Simulation summary

r²SCAN run on As₂La₄NbTe (space group P2/m) finished: mean distance from the Nb site to its 6 nearest neighbours = 3.127 Å
TASK run on NiPt3O8 (space group P-3m1), +2.25% biaxial strain in the (0001) plane finished: hole mass (harmonic mean over directions) = 2.579 m_e